Calculated properties

| Crystal | System | Functional | Expectation value of S² (0.35 Å apart) | Expectation value of S² (0.4 Å apart) | Expectation value of S² (0.45 Å apart) | Expectation value of S² (0.5 Å apart) | Expectation value of S² (0.6 Å apart) | Expectation value of S² (0.7 Å apart) |
|---|---|---|---|---|---|---|---|---|
| single gas-phase pair of neutral Cd and Cs atoms | spin treatment: unrestricted, state: lowest found | scalar-relativistic r²SCAN | 0.75 | 0.76 | 0.75 | 3.76 | 4.76 | 8.75 |
| single gas-phase pair of neutral Rb and Tl atoms | spin treatment: unrestricted, state: lowest found | scalar-relativistic r²SCAN | 2.01 | 6.01 | 6.01 | 6.01 | 6.01 | 2.03 |